Computed values

crystal; space group; case; functional; remark; result
non-crystalline Al2O3 carrying 7.2 OH per nm² of surface; -; "C atom (bonded to 2 H, N and C; one of 4 alike) of intact adsorbed Hf(NEtMe)4, 0.45 nm⁻² coverage"; r2SCAN ΔSCF on r2SCAN+rVV10 geometries; "not checked against measurements; one small patch, and a learned potential made the glass; the surface is metastable, as it has a lower form; at best metastable, as a reacted form is lower"; "core-level C 1s binding-energy shift (relative to C bonded to 2 H, N and C in gaseous Hf(NEtMe)4) -0.23 eV; initial-state part of the C 1s shift (relative to C bonded to 2 H, N and C in gaseous Hf(NEtMe)4) 0.61 eV; final-state (screening) part of the C 1s shift (relative to C bonded to 2 H, N and C in gaseous Hf(NEtMe)4) -0.84 eV"
a-InGaO (In:Ga = 2:1); -; O atom (neighbours In at 2.13 Å (which has 6 O), In at 2.13 Å (6 O), In at 2.14 Å (5 O), In at 2.45 Å (6 O)), quenched, defect-free, sample ID 7, 1 eV broadening applied, energy calibrant: measured ZnO peak; r2SCAN with a full core hole; "such values missed their lab check; a learned potential made the glass"; "onset of the O K-edge absorption (where the cross-section reaches 0.25 Mb) 531.58 eV; centroid of the O K-edge absorption (over 528 to 548 eV) 538.38 eV; peak energy of the O K-edge absorption (1st of 3 peaks) 533.3 eV; peak energy of the O K-edge absorption (2nd of 3 peaks) 536.5 eV; peak energy of the O K-edge absorption (3rd of 3 peaks) 538.7 eV"
low-cristobalite SiO2(101) (single-silanol coverage: 4.9 nm⁻²); -; "band of the skeletal bend at N bonded to two C and Sn (mixed with the Sn-N stretch of N bonded to two C and Sn; skeletal bend at Sn bonded to three N and O; one mode per cell) at the reacting site after the step O-SiMe3* + Sn(NMe2)4 → O-Sn(NMe2)3* + SiMe3(NMe2) (earlier: SiMe3(NMe2) binds at O-H and loses NMe2 as HNMe2), in-plane cell area of 1.6 nm²"; PBEsol; "not checked against measurements; the product may have lower forms"; infrared intensity (per cell, field normal to the surface) 0.3 km/mol
2×1-reconstructed (100) face of silicon with each row consisting of identically oriented OH–Si–Si–H dimers; -; band of the Si-H stretch of SiH bonded to three Si (2 modes per cell) at the reacting site before the step O-H* + O-MoO2Cl* → (O)2MoO2* + HCl (earlier: MoO2Cl2 binds at O-H and loses Cl as HCl), in-plane cell area of 1.2 nm²; r2SCAN+rVV10; -; "harmonic wavenumber (intensity-weighted mean) 2158 cm-1; anharmonic wavenumber (Morse estimate) 2079 cm-1; harmonic wavenumber with D in place of H 1552 cm-1"
AlAs (aluminum arsenide); -; point defect Va_Al, total magnetic moment 2 μB for q = +1 and 3 μB for q = 0, metastable configuration at q = +1; HSE06; "the same atoms are lower as another defect; may be a broken-symmetry spin state; the spin is unsure; such energies were too low in their lab check"; "vertical emission energy if radiative (electron capture at charge +1) 1.82 eV; vertical photoionization energy (hole release from charge +1) 0.26 eV"
CCHCHCC adsorbed on Al-terminated D023-ZrAl3(110); -; -; RPBE//rev-vdW-DF2; the same calculation in rev-vdW-DF2 missed its lab check; formation energy (against CH4(g) and H2(g)) 8.27 eV
amorphous oxide with a metal composition of In:Ga:Zn = 2:1:3; -; "O atom (bonded to 1 In and 2 Ga; 3.34 Å from the defect) at interstitial H (charge +1; as a hydroxyl; nearest metals Ga at 2.4 Å, Zn at 2.6 Å, Zn at 2.7 Å, In at 2.7 Å and Ga at 3.0 Å)"; LAK on r2SCAN geometries; "such values missed their lab check; a learned potential made the glass"; quadrupole coupling C_Q of ¹⁷O 4.55 MHz
gaseous PbOF; -; name: fluorooxolead; G0W0@ωB97X-D3(BJ)//ωB97X-D3(BJ); not checked against measurements; "binding energy of occupied level 1 (counted from the highest, with levels of like energy grouped) 10.7 eV; binding energy of occupied level 2 (counted from the highest, with levels of like energy grouped) 10.9 eV; binding energy of occupied level 3 (counted from the highest, with levels of like energy grouped) 11.2 eV; binding energy of occupied level 4 (counted from the highest, with levels of like energy grouped) 11.8 eV; binding energy of occupied level 5 (counted from the highest, with levels of like energy grouped) 12.8 eV; binding energy of occupied level 6 (counted from the highest, with levels of like energy grouped) 12.9 eV"
polar o-phase (Pca21) Hf0.5Zr0.5O2 (111) layer between two grounded Ir (111) contacts; -; 6 cation planes thick, ordered alloy, fcc Ir strained to fit the film, abrupt single-domain model, polarization counted from cubic fluorite, with 1 O removed for each outermost cation at its top interface; LDA on r2SCAN+rVV10 geometries; "not checked against measurements; such voltages were far off in lab checks, mostly with the wrong sign"; built-in voltage (top electron barrier minus bottom, at zero displacement field) -0.53 V
amorphous In-Ga-Zn oxide (In:Ga:Zn = 3:1:2); -; "In atom (with a share of the trapped electrons; neighbours O at 2.15, 2.17 and 2.41 Å; nearest metal Zn at 2.99 Å; 1.99 Å from the defect) at an O vacancy holding one H (charge -1; as H on metal; the missing O was bonded to 1 In and 3 Zn; nearest metals Zn at 1.7 Å, Zn at 1.9 Å, In at 2.0 Å, Zn at 2.1 Å and Zn at 3.3 Å)"; LAK on r2SCAN geometries; "such values missed their lab check, which had only other elements; a learned potential made the glass; it may ionize in a larger cell; metals trap two of the electrons, and in HSE06 such forms are almost never as stable as charge +1; the sign means little, as η is near 1"; "quadrupole coupling C_Q of ¹¹⁵In 276 MHz; field-gradient asymmetry η 0.98"
reaction Al(N(CH3)2)* → Al* + N(CH3)2* on Al/Rh-terminated RhAl(110) precovered with 5.9 P per nm²; -; in-plane cell area 1.01 nm²; r2SCAN+rVV10//rev-vdW-DF2; "this method puts whole depositions too far uphill; the surface itself rearranges"; reaction energy (each species adsorbed separately) 1.07 eV
wurtzite GaN; P63mc; Rh on Ga's site, charge 0, spin 1, about C3v symmetry, nucleus: N with 3 Ga at 1.96 Å and 1 Rh at 1.99 Å, 1.99 Å from the atom with the most spin; r2SCAN on HSE06 geometries; -; "quadrupole coupling eQVzz/h of ¹⁴N 2.23 MHz; net spin on the atom (in its Voronoi cell) 0.012 electrons"
anatase (titanium dioxide); -; point defect Mg_Ti, M_tot = 1 μ_B at q = -1, M_tot = 0 μ_B at q = -2; HISS + one-dimensional multiphonon theory with HSE06 coupling; "one charge is never the lowest (negative U); the carrier changes its orbital on the way; the host also self-traps holes; from an extrapolated curve; near or past the s-wave limit, so it only shows fast capture; such values missed their lab check badly, and real capture can be far faster"; direct multiphonon capture cross-section at 300 K (hole capture at charge -2) 9.7e-14 cm²
amorphous In-Ga-Zn oxide (In:Ga:Zn = 1:3:6); -; "O atom (neighbours Ga at 1.81 Å (which has 4 O), Zn at 1.89 Å (4 O), Zn at 1.93 Å (3 O); 3.2 Å from the defect) at an O vacancy holding one H (charge -1; as H on metal; the missing O was bonded to 1 Ga and 3 Zn; nearest metals Zn at 1.7 Å, Ga at 1.8 Å, Zn at 2.1 Å, Zn at 2.1 Å and Ga at 3.4 Å)"; r2SCAN; "not checked against measurements; a learned potential made the glass; it may ionize in a larger cell; metals trap two of the electrons, and in HSE06 such forms are almost never as stable as charge +1; without the cell's charged background, about 0.2 eV higher per unit of positive charge; with the core hole its sign may differ"; "initial-state O 1s binding-energy shift (relative to its element's mean in the defect-free film) -0.40 eV; initial-state O 1s binding-energy shift (relative to the same atom without the defect) -0.42 eV"
V_O–F pair near the monoclinic HfO2(001)/amorphous SiO2 heterointerface; -; 2.5 Å inside the m-HfO2 layer, measured from interface 1; HSE06; "one site in one model; not checked against measurements"; "binding energy (positive if bound) relative to a free F atom (charge +1 before and after) 6.62 eV; binding energy (positive if bound) relative to a free F atom (Fermi level at the VBM of monoclinic HfO2) 3.02 eV; binding energy (positive if bound) relative to a free F atom (Fermi level at mid-gap of monoclinic HfO2) 5.86 eV; binding energy (positive if bound) relative to a free F atom (Fermi level at the CBM of monoclinic HfO2) 3.61 eV"
ligand substitution [Zr(OH)2(H2O)6]²⁺ + C3H4O4 ⇄ [Zr(C3H3O4)(OH)(H2O)4]²⁺ + 3 H2O in aqueous medium; -; ligand, in any protonation state: malonate; ωB97M-V/SMD//B3LYP-D4 with 12 explicit outer waters; not checked against measurements, and ωB97M-V/SMD's mean absolute error on binding constants is 2.5 log units; "log10 of the equilibrium constant at 25 °C 2.8; standard Gibbs energy of reaction at 25 °C -16.0 kJ/mol"